DFT results

| formula | symmetry | case | method | remark | VBM depth below vacuum [eV] | observed |
|---|---|---|---|---|---|---|
| InAs (indium monoarsenide) | - | slab cut parallel to the (110) plane, approximately 9 Å thick, with Sb on the outermost As sites | RPBE+D3(BJ) | - | 4.39 | - |
| Hf3ZrSSe7 | Cm | free-standing 2D crystal, number of layers: 1 | HSE06@PBE | - | 6.02 | - |
| Sc2AlN3 | I4/mmm | (1 1 0)-oriented surface, 4.4 Å thick | DFT (LDA) | - | 3.93 | - |
| beta-indium(II) selenide | - | free-standing 2D crystal, 2-layer slab | HSE06@PBE | - | 6.03 | - |
| Mg2HgZnO4 | Amm2 | (0 1 0)-oriented surface, 15.9 Å thick | PBE+D3 | - | 5.57 | - |
| BiSbSeTe2 | R3m | free-standing 2D crystal, number of layers: 1 | revPBE+D3(BJ) | doubtful | 5.01 | - |
| In2GaSb3 | P3m1 | (11-20)-oriented surface, 9.0 Å thick | DFT (LDA) | - | 4.64 | - |
| cubic cadmium(II) telluride | - | (1 1 0)-oriented surface, 11.5 Å thick | PBE+D3 | - | 5.22 | ionisation energy = 5.78 eV ((110) face, photothreshold) |
| MoSSe | Cm | free-standing 2D crystal, number of layers: 1 | PBE+D3(BJ) | - | 5.54 | - |
| Ge2BiSbTe5 | Cm | (0 1 0)-oriented surface, 9.1 Å thick | DFT-HSE06 | doubtful | 4.97 | - |
| Ga2O3 (gallia) | - | slab cut parallel to the (100) plane, approximately 12 Å thick, with In on the outermost Ga sites | HSE06+D3(BJ) | - | 7.73 | - |
| Hg2Zn3S4Se | Imm2 | (0 1 0)-oriented surface, 4.0 Å thick | DFT-PBEsol | - | 5.37 | - |